{"compound": "hexagonal C1 Na1 O5 Pu1", "space_group": "P6_3/mmc, #194", "system": "biaxially strained by +1.2% in the (11-20) plane", "method": "PBEsol", "remark": "doubtful", "hole effective mass mh* harmonically averaged over directions [m₀]": 9.066}